BaCu2O2 (barium copper oxide) (I4_1/amd) by HSE06 hybrid DFT → calculated E_gap 2.68 eV
Mo2NiCuAl4 intermetallic (Amm2) by DFT (PBEsol) (remark: without LO-TO splitting) → highest Γ-point phonon frequency 407 cm⁻¹
CsMg2Cd2As3 (cesium magnesium cadmium arsenide) (Pmmm) by revTPSS (remark: doubtful: it includes the strain energy of another functional's geometry) → formation enthalpy -0.48 eV atom⁻¹
Ti4CdC3 (titanium cadmium carbide) (P6_3/mmc) by PET-OMAD-S (machine-learned potential) (remark: without LO-TO splitting) → highest Γ-point phonon frequency 669 cm⁻¹
CdI2-type SiS2, pressure: 8 GPa by r2SCAN-L → mh* (harmonic average over directions) 0.519 mₑ
Mo3WTe8 (Imm2), -1.6% uniaxial strain along [100] by r2SCAN+rVV10 (remark: doubtful) → mh* (harmonic average over directions) 0.644 mₑ
VBr2Cl (Ama2), in the TiBr2Cl lattice by HSE12 → largest on-site spin moment 1.856 Bohr magnetons
NaLiZnS2 (P3m1), +1.5% biaxial strain in the (0001) plane by r2SCAN meta-GGA → electron effective mass m* 0.23 mₑ
ordered In0.6Al0.4P (C2/m), biaxial ε∥ = -2.4%, (001) plane by r2SCAN meta-GGA → cell length a 12.24 Å, unit cell dimension b 3.654 Å, c 9.402 Å, ρ_calc 5.015 g cm⁻³, mean nearest-neighbour distance 2.560 Å, shortest Al nearest-neighbour distance 2.488 Å
Sc4Pd2AgIn (R-3m), -0.5% biaxial strain in the (11-20) plane by PET-OMat-S (machine-learned potential) → atomic volume 19.7 A^3/atom
Pt3Ni3GeSi5 (P4mm) by PET-OMat-S (machine-learned potential) → Voigt–Reuss–Hill shear modulus 51.82 GPa, Young's modulus (Voigt–Reuss–Hill average) 140.2 GPa, elastic stiffness constant C11 174.2 GPa, elastic stiffness constant C12 146.2 GPa, elastic stiffness constant C13 126.4 GPa, elastic stiffness constant C33 319.6 GPa
CrN (P63/mmc) by DFT-LDA → N(E) within ~0.2 eV of EF 0.699 states/eV per atom
PdCuGa2 (P4/mmm) by r2SCAN+SOC → N(E) within ~0.2 eV of EF 0.286 states/eV per atom, ⟨vF⟩ 8.831 10⁵ m/s
SnSi3Se8 (C2) by MACE-MPA-0 (machine-learned potential) → formation enthalpy -0.40 eV atom⁻¹
Rb2AgBiF6 (rubidium silver bismuth fluoride) (Fm-3m), in the Rb2AgYF6 lattice by DD-r2SCANH → strong optical absorption onset E_onset at 10 μm⁻¹ 6.653 eV, optical reflectivity at a wavelength of 589 nm 4.512 %, real part of the complex refractive index at 589 nm 1.539, extinction coefficient κ (λ = 589 nm) 0.000, real part of the complex refractive index at 193 nm 1.925, extinction coefficient κ (λ = 193 nm) 0.000
Pb2MgSn2S5 (lead magnesium tin sulfide) (R-3m) by SCAN+rVV10 (remark: doubtful: it includes the strain energy of another functional's geometry) → formation enthalpy -0.71 eV atom⁻¹
ordered HgGe0.5Si0.5P2 (I-4) by r2SCAN meta-GGA → atomic volume 21.8 A^3/atom
NaTbTe2 (sodium terbium telluride) (R-3m) by DFT (PBEsol) → atomic volume 31.0 A^3/atom
As2SSe2 (R-3m) by rev-vdW-DF2 → lowest zone-centre optic mode frequency (negative when imaginary) 61.13 cm⁻¹
C6H15N3O7 (P2_1), pressure: 1 GPa by HSE06+D3(BJ) → calculated E_gap 5.48 eV
CrSn2O6 (chromium tin oxide) (P4_2/mnm), uniaxial strain ε = -0.8% along [110] by HSE06 hybrid DFT → magnetization M 0.22 μ_B/atom
ScInGe2O7 (C2), ordered, space group C2, 33% unlike pairs by MACE-MPA-0 (machine-learned potential) → formation enthalpy -2.24 eV atom⁻¹
ZrTi2Pd5 intermetallic (I4/mmm) by r2SCAN meta-GGA → N(E) within ~0.4 eV of EF 0.651 states/eV per atom, total-energy difference E − E(ordered Imm2) 12.42 meV atom⁻¹
RuIrCo (P3m1), at 4 GPa by DFT (PBEsol) → cell length a 2.655 Å, c 12.37 Å, ρ_calc 15.49 g cm⁻³, mean nearest-neighbour distance 2.544 Å, shortest Ru nearest-neighbour distance 2.511 Å, d_max from Ru to its first coordination shell 2.661 Å